PW91 run on ordered MgS0.75Te0.25 (space group Pm), uniaxial [010] strain of +2.25%, laterally clamped finished: calculated smallest direct gap = 2.245 eV
PBE+D3(BJ) run on WSSe (space group P-6m2) finished: volume = 19 Å³/atom
revPBE run on ordered PtGe0.25Si0.75 (space group Pmn21) finished: density of states within about 0.4 eV of the Fermi level = 0.258 states/eV per atom
DFT (PBEsol) run on ordered Hf0.75Zr0.25S2 (space group P-4m2) finished: volume = 20 Å³/atom